According to HSE06 on r2SCAN geometries, an In atom (with a share of the trapped electrons; neighbours O at 2.08, 2.28, 2.32 and 2.46 Å; nearest metal Zn at 2.61 Å; 3.8 Å from the defect) at interstitial H (charge -1; as a hydroxyl; nearest metals Zn at 2.4 Å, In at 2.7 Å, In at 2.8 Å, Ga at 2.9 Å and In at 3.1 Å) in amorphous phase of In-Ga-Zn-O with 2:2:1 cation stoichiometry (remark: such values missed their lab check, which had only other elements; a learned potential made the glass; metals trap two of the electrons, and in HSE06 such forms are almost never as stable as charge +1) has a ¹¹⁵In nuclear quadrupole coupling constant (C_Q) of -355 MHz and an EFG asymmetry parameter η of 0.51.

At the HISS level, the oxygen vacancy with 2 adjacent Hf replaced by 2 Al near the interface between amorphous HfO<sub>2</sub> and amorphous In<sub>2</sub>O<sub>3</sub> (5.4 angstroms inside the HfO<sub>2</sub> (amorphous) from interface 1) (remark: one site in one model; shallow levels aren't counted; includes a wider rearrangement of the stack) shows a lowest-formation-energy charge state across the whole amorphous In<sub>2</sub>O<sub>3</sub> band gap of 0.00 e.

At the r²SCAN level, polar orthorhombic (Pca21) HfO<sub>2</sub> with Gd on 12.5% of the cation sites and Ta on 12.5% of the cation sites (σ = 0, one Hf<sub>24</sub>Gd<sub>4</sub>Ta<sub>4</sub>O<sub>64</sub> SQS supercell, coherent polarization reversal with polar/spacer layer exchange) (remark: not checked against measurements) shows a relative energy of the reversed state (initial state = 0, dopants not redistributed) of -9.8 meV per formula unit and a half of the polarisation reversal 2P_s along the c-axis of 50.0 μC/cm2.

According to r²SCAN, a Ga atom (bonded to 4 O; 2.99 Å from the defect) at an O vacancy holding one H (charge -1; as H on metal; the missing O was bonded to 2 In and 1 Zn; nearest metals In at 1.8 Å, In at 1.8 Å, Zn at 2.0 Å, Ga at 3.0 Å and Ga at 3.4 Å) in amorphous InGaZnO4 (cooled at 3 K/ps) (remark: not checked against measurements; a learned potential made the glass; metals trap two of the electrons, and in HSE06 such forms are almost never as stable as charge +1; without the cell's charged background, about 0.2 eV higher per unit of positive charge; with the core hole its sign may differ) has an initial-state Ga 1s binding energy relative to the average for gallium in the defect-free film of 0.58 eV and an initial-state contribution to the Ga 1s binding energy shift, referenced to the same atom with no defect present of 0.37 eV.

According to HSE06 on r2SCAN geometries, an O atom (bonded to 1 In and 2 Ga; 2.95 Å from the defect) at an O vacancy (charge 0; the missing O was bonded to 2 In, 1 Ga and 1 Zn; nearest metals In at 1.4 Å, Ga at 1.7 Å, Zn at 2.5 Å, In at 2.5 Å and In at 3.7 Å) in amorphous In-Ga-Zn oxide (In:Ga:Zn = 3:1:1) (remark: such values missed their lab check; a learned potential made the glass) has a NQCC C_Q for ¹⁷O of 5.42 MHz.

According to B2GP-PLYP-D3(BJ)//ωB97X-D3(BJ), the gas-phase dissociative ionization e⁻ + OsMe2 → OsMe⁺ + CH3 + 2 e⁻ (remark: not checked against measurements) has a thermodynamic threshold energy at 0 K of 10.53 eV.

At the r2SCAN on HSE06 geometries level, a substitutional gallium impurity at the hafnium site in ordered Hf<sub>0.5</sub>Zr<sub>0.5</sub>O<sub>2</sub> (space group Pc, No. 7) (polar orthorhombic phase, Hf and Zr in alternate (001) planes, charge -2, spin 1/2, about C1 symmetry, nucleus: O with 1 Ga at 1.96 Å, 1 Hf at 2.07 Å and 1 Zr at 2.09 Å, 1.96 Å from the atom with the most spin) (remark: this charge is never the stable one; the sign means little, as η is near 1) shows a nuclear quadrupole coupling constant of ¹⁷O of -2.42 MHz.

At the PBEsol ΔSCF on r2SCAN+rVV10 geometries level, a Si atom (in I2Si; bonded to 2 I, and to 2 Si of the surface) of reacted SiI4 (split into I2Si (on Ni and Si) and 2 × I (on Ni and Si)) on pristine NiSi(010) in the Pnma setting with b as the smallest lattice parameter (coverage 0.89 × 10¹⁴ cm⁻²) (remark: not checked against measurements; the thin slab distorts; the surface is metastable, as it has a lower form; other products may be lower) shows a work-function-corrected Si 2p3/2 binding energy shift vs. Si with 4 bonded I neighbours in SiI<sub>4</sub> vapour (Φ of the adsorbate-free surface added) of -3.72 eV.

At the ωB97M-V//r2SCAN+rVV10 level, PCl<sub>3</sub> on amorphous HfO<sub>2</sub> with 6.7 OH/nm² (non-dissociative adsorption, θ = 0.84 nm⁻²) (remark: not checked against measurements; one small patch, and a learned potential made the glass) shows an electronic adsorption energy ΔE<sub>ads</sub>, exothermic negative of -0.87 eV.

According to optB88-vdW//rev-vdW-DF2, H<sub>2</sub>/W(110) (remark: the same calculation in rev-vdW-DF2 missed its lab check) has an adsorbate binding energy (negative = attractive) of -0.37 eV.

According to r2SCAN+rVV10, zinc blende Al0.75Sc0.25N with Mg on 6.25% of the cation sites and compensating vacancies on 2.08% of the N sites (stress-free, one quasi-random Al33Sc12Mg3N47 cell) (remark: the same calculation in HSE06 missed its lab check) has a theoretical band gap (counting any defect levels) of 0.8 eV.

According to harmonic transition-state theory on r2SCAN+rVV10//rev-vdW-DF2, SiH<sub>2</sub>OC(CH<sub>3</sub>)(CHC(CH<sub>3</sub>)(O))* → SiHOC(CH<sub>3</sub>)(CHC(CH<sub>3</sub>)(O))* + H* on Ru(0001) (remark: the same calculation in rev-vdW-DF2 missed its lab check on barriers) has a base-10 logarithm of the forward reaction rate constant in s⁻¹ at 200 °C of 12.9, a base-10 logarithm of the forward reaction rate constant in s⁻¹ at 300 °C of 13.1, a base-10 logarithm of the forward reaction rate constant in s⁻¹ at 400 °C of 13.1 and a log10 of the reverse reaction rate per site in s⁻¹ at unit coverages and 300 °C of 12.1.

According to optB88-vdW//rev-vdW-DF2, the reaction CH2NC(CH3)NCH2* → CH2NC(CH3)NCH* + H* on Ni-terminated δ-Ni2Si(100) (axes b < a < c) (remark: not checked against measurements) has a Δ<sub>r</sub>E for separately adsorbed species of 0.62 eV.

At the r²SCAN level, Cu interstitial in a-Ta<sub>75</sub>Si<sub>25</sub> (optimized from starting points in the largest free-volume pockets, avg. over sites) (remark: not checked against measurements; a learned potential made the glass) shows a formation energy in the Cu-rich limit (bulk Cu reference) of 0.76 eV.

According to scalar-relativistic Hartree-Fock, a single gas-phase pair of neutral Ga and Ta atoms (lowest-energy electronic solution found, vs. two non-interacting atoms) (remark: not checked against measurements) has an interaction energy ΔE<sub>int</sub> at 0.35 Å of 7913.5 eV, an interaction energy ΔE<sub>int</sub> at 0.4 Å of 5337.9 eV, an interaction energy ΔE<sub>int</sub> at 0.45 Å of 3735.0 eV, an interaction energy ΔE<sub>int</sub> at 0.5 Å of 2683.6 eV, an interaction energy ΔE<sub>int</sub> at 0.6 Å of 1433.4 eV and an interaction energy ΔE<sub>int</sub> at 0.7 Å of 780.8 eV.

According to ωB97M-V//ωB97X-D3(BJ), the gas-phase dissociation TiCl2(OEt) → TiCl2 + OEt (remark: not checked against measurements; unsure, as CCSD(T) disagrees; a structure keeps a stray imaginary mode) has a D_0 of 4.41 eV.

According to DFT-LDA, the polar Pca2₁ phase of HfO<sub>2</sub> with 9.38 cat.% Ce (mechanically free, single Hf<sub>29</sub>Ce<sub>3</sub>O<sub>64</sub> SQS, monodomain, long axis as 1, polarization as 3, sign of P taken from the fluorite reference) (remark: not checked against measurements) has a d<sub>33</sub> of -3.2 pm/V, a d<sub>31</sub> of -1.0 pm/V, a d<sub>32</sub> of -1.5 pm/V, a d<sub>15</sub> of -1.0 pm/V, a d<sub>24</sub> of 8.2 pm/V and a d<sub>33</sub>,f of a substrate-clamped film along the c axis of -4.12 pm/V.

According to scalar-relativistic Hartree-Fock, a single gas-phase pair of neutral Se and Nb atoms (lowest-energy state found, zero impact parameter, as a function of c.m. collision energy) (remark: not checked against measurements) has a closest-approach distance at 1000 eV of 0.625 Å and a closest-approach distance at 3000 eV of 0.4484 Å.

According to HSE06-D3(BJ)//r2SCAN+rVV10, the reaction N-H* + SiMe2(NMe2)2 → N-SiMe(NMe2)2* + CH4 (first ligand exchange) on β-Si3N4(0001) with 6.0 NH2 and 6.0 NH per nm² (1.50 nm² cell) (remark: not checked against measurements) has a pre-reaction adsorption energy, negative when bound of -0.65 eV, a ΔE<sub>rxn</sub> from the separated reactants to the separated products of -1.18 eV, an E<sub>rxn</sub> with the gaseous product still adsorbed, relative to the separated reactants of -1.38 eV and an energy of desorption of the gaseous product of 0.21 eV.

At the r²SCAN level, the antiphase boundary on (110) in CdTe (space group F-43m) (after sliding sideways from the ideal structure, under 2% compressive biaxial strain in the plane, repeated every 31 Å) (remark: not checked against measurements) shows a theoretical energy gap E<sub>g</sub> of the pristine crystal (no fault) of 1.143 eV.

According to PBEsol + defect scattering theory, a substitutional palladium dopant in Cu (space group Fm-3m, No. 225) has a dρ_0/dc (c → 0) of 0.814 μΩ cm per at.%.

According to r²SCAN, an O atom (bonded to 2 Ga and 1 Zn at 1.81 to 1.99 Å) (the highest in coupling of 3 such) in amorphous GaZnO_x (Ga/Zn = 2/1) (melt-quench model no. 1, without defects) (remark: such values missed their lab check; a learned potential made the glass) has a NQCC C_Q for ¹⁷O of 5.50 MHz and an EFG asymmetry parameter η of 0.15.

At the r²SCAN level, an O atom (bonded to 2 In and 1 Zn; 3.55 Å from the defect) at interstitial H (charge -1; as a hydroxyl; nearest metals Ga at 2.4 Å, In at 2.8 Å, In at 2.9 Å, In at 3.1 Å and Ga at 3.1 Å) in amorphous phase of In-Ga-Zn-O with 3:2:1 cation stoichiometry (remark: not checked against measurements; a learned potential made the glass; metals trap two of the electrons, and in HSE06 such forms are almost never as stable as charge +1; includes a lasting rearrangement of the glass; without the cell's charged background, about 0.2 eV higher per unit of positive charge; with the core hole its sign may differ) shows an initial-state O 1s binding energy relative to the average for oxygen in the defect-free film of -0.54 eV and an initial-state contribution to the O 1s binding energy shift, referenced to the same atom with no defect present of -0.41 eV.

According to r2SCAN+rVV10, the reaction [C2H3O2]* + HfCl4 → Cl* + [C2H3O2]HfCl3 at a full inhibitor layer of acetic acid (bound by AcOH + OH* → C2H3O2* + H2O; 3.4 per nm²), less one molecule per cell, on a-SiO<sub>2</sub> (4.1 OH/nm²) (surface cell area 1.45 nm²) (remark: one patch of a glass that a learned potential made; the slab has a lower form) has a q<sub>B</sub>(reacting Si, TS) from Bader charge analysis of 3.29 e, a q<sub>B</sub>(reacting O, TS) from Bader charge analysis of -1.39 e, a q<sub>B</sub>(reacting Hf, TS) from Bader charge analysis of 2.49 e and a q<sub>B</sub>(reacting Cl, TS) from Bader charge analysis of -0.67 e.

At the r²SCAN level, NbN (space group Fm-3m, No. 225) (pure shear stress on the (110) plane in the [1-10] direction) (remark: in r2SCAN the structure is unstable, or nearly so, even before it's strained) shows a bond distance r_Nb–N (bond with the largest elongation, shear strain 0%) of 2.206 Å, a bond distance r_Nb–N (bond with the largest elongation, shear strain 1.4%) of 2.222 Å, a bond distance r_Nb–N (bond with the largest elongation, shear strain 3.5%) of 2.247 Å, a bond distance r_Nb–N (bond with the largest elongation, shear strain 7%) of 2.294 Å, a bond distance r_Nb–N (bond with the largest elongation, shear strain 10.5%) of 2.348 Å and a bond distance r_Nb–N (bond with the largest elongation, shear strain 14%) of 2.407 Å.

According to rev-vdW-DF2//r2SCAN+rVV10, the removal of one surface atom as SiF(g) on HF adsorbed on clean Si(100)-p(2×2) with tilted dimers, 1.7 molecules nm⁻² (1.18 nm² supercell) (remark: not checked against measurements; an upper bound) has an energy cost of removal at the easiest site found, with any ligands abstracted from the surface of 5.72 eV.

According to transition-state theory on rev-vdW-DF2//r2SCAN+rVV10, the reaction [C6H6N]* + Mo(C6H6)2 → [C6H6N]Mo(C6H6)* + C6H6 at a full inhibitor layer of aniline (bound by aniline + OH* → C6H6N* + H2O; 4.5 per nm²) on a-Al<sub>2</sub>O<sub>3</sub> (7.2 OH/nm²) (1.11 nm² periodic slab, gas held at 10 Pa) (remark: not checked against measurements; a higher saddle may lie on the way; a structure isn't fully relaxed; from a constrained structure, not a true saddle; one patch of a glass that a learned potential made; the slab has a lower form; with estimated vibrations) has a log₁₀ of the net reaction rate per surface site (s⁻¹) at 150 °C, side reactions ignored of -60.1, a log₁₀ of the net reaction rate per surface site (s⁻¹) at 250 °C, side reactions ignored of -48.4 and a log₁₀ of the net reaction rate per surface site (s⁻¹) at 350 °C, side reactions ignored of -40.5.

According to r²SCAN, F interstitial in amorphous In-Zn-O (In:Zn = 1:2) (charge -1, as a fluoride ion, with F bonded to Zn at 2.08 Å, Zn at 2.26 Å, Zn at 2.29 Å, Zn at 2.31 Å) (remark: a learned potential made the glass) has a harmonic wavenumber of the highest localised defect vibration (host immobilised) of 294 1/cm and a Bader charge q<sub>Bader</sub> of that F of -0.80 e.

According to ωB97M-V//ωB97X-D3(BJ), the gas-phase dissociation SeH(NMe2)⁻ (in loosely held pieces) → SeH⁻ + NMe2 (remark: not checked against measurements) has an E<sub>diss</sub> at 0 K of 0.36 eV.

According to r2SCAN+rVV10, a capacitor at V = 0 (film: wurtzite Al<sub>0.67</sub>Sc<sub>0.33</sub>N (0001), both electrodes: IrAl (001) with Ir termination) (8 cation planes thick, ordered alloy with zigzag chains of the rarer cation, CsCl-type IrAl strained to fit the film, abrupt single-domain model, planes counted from the interface that the polarization points away from) (remark: not checked against measurements; the electrode is strained by up to 5.7%) has a plane-resolved DOS at E = E<sub>F</sub> in cation plane no. 1 of 0.023 per eV per cation, a plane-resolved DOS at E = E<sub>F</sub> in cation plane no. 2 of 0.0023 per eV per cation, a plane-resolved DOS at E = E<sub>F</sub> in cation plane no. 3 of 0.00026 per eV per cation, a plane-resolved DOS at E = E<sub>F</sub> in cation plane no. 4 of 9.5e-05 per eV per cation, a plane-resolved DOS at E = E<sub>F</sub> in cation plane no. 5 of 0.00034 per eV per cation and a plane-resolved DOS at E = E<sub>F</sub> in cation plane no. 6 of 0.0024 per eV per cation.

At the r²SCAN level, cerium-doped tetragonal-phase HfO<sub>2</sub> (P42/nmc), doping level 6.25% of cation sites (coherent with the (001) plane of the polar phase at 0% biaxial strain, in its own most stable orientation, one SQS supercell (Hf<sub>30</sub>Ce<sub>2</sub>O<sub>64</sub>)) (remark: not checked against measurements; the tetragonal cell has distorted in this method) shows a minimum pseudocubic lattice parameter of 5.058 Å, an intermediate pseudocubic lattice constant of 5.114 Å and a longest pseudocubic lattice constant of 5.268 Å.

According to scalar-relativistic LDA, a single gas-phase pair of neutral Au and Hg atoms (lowest-energy state found, zero impact parameter, as a function of c.m. collision energy) (remark: not checked against measurements) has a closest-approach distance at 1 eV of 2.103 Å, a closest-approach distance at 3 eV of 1.993 Å, a closest-approach distance at 10 eV of 1.802 Å, a closest-approach distance at 30 eV of 1.580 Å, a closest-approach distance at 100 eV of 1.305 Å and a closest-approach distance at 300 eV of 1.050 Å.